First-principles data

At the rVV10 level, Ge4H8N2S2 [C2/c] shows an orientationally averaged effective hole mass (harmonic average) of 2.494 m0, a VRH shear modulus G of 6.65 GPa, a polycrystalline Young's modulus (Hill) of 17.05 GPa and a VRH Poisson's ratio of 0.281.
At the PBEsol level, Rb2SnCl6 [Fm-3m, No. 225] (at the lattice parameters of K2SnCl6) (remark: doubtful) shows an orientationally averaged effective hole mass (harmonic average) of 1.304 m0.
According to LDA, C9Fe3O9Te2 [P-1, No. 2] (at p = 0.5 GPa) (remark: doubtful) has an orientationally averaged effective hole mass (harmonic average) of 3.926 m0.
According to rSCAN, CdAs2S4 [R-3m] has an orientationally averaged effective hole mass (harmonic average) of 0.946 m0.
According to LDA, 3R-AgAlO2 (uniaxial strain ε = +0.75% along [11-20]) (remark: doubtful) has an orientationally averaged effective hole mass (harmonic average) of 1.124 m0.
At the optB88-vdW level, NaAg2YCl6 [R3] (remark: doubtful) shows an orientationally averaged effective hole mass (harmonic average) of 2.516 m0.
At the PBEsol level, Ag2CdSiS3Te [Cm, No. 8] (+2.4% equibiaxial strain in (001)) shows an orientationally averaged effective hole mass (harmonic average) of 0.715 m0, an elastic strain energy of 4.039 meV per atom and an average in-plane stress (σxx + σyy)/2 (tensile > 0) of 1.167 GPa.
According to r2SCAN, Sr2Nb2O7 [Cmc2_1, No. 36] (-3% equibiaxial strain in (001)) (remark: doubtful) has an orientationally averaged effective hole mass (harmonic average) of 3.018 m0.
At the PBEsol level, In7P5As2 [I-4m2, No. 119] (remark: doubtful: the gap is so narrow that the bands may be inverted) shows an orientationally averaged effective hole mass (harmonic average) of 0.063 m0.
At the PBEsol level, K2RuO2F4 [C2/m, No. 12] (remark: doubtful) shows an orientationally averaged effective hole mass (harmonic average) of 6.602 m0.
According to r2SCAN+D3(BJ), ScO2 [C2/m] (+1.2% biaxial strain in the (001) plane) has an orientationally averaged effective hole mass (harmonic average) of 1.710 m0, an elastic strain energy of 2.906 meV per atom and an average in-plane stress (σxx + σyy)/2 (tensile > 0) of 3.632 GPa.
At the HISS level, C20H16Br2 [P-1, No. 2] (+1.5% biaxial strain in (001), no Poisson relaxation) (remark: doubtful) shows an orientationally averaged effective hole mass (harmonic average) of 5.986 m0.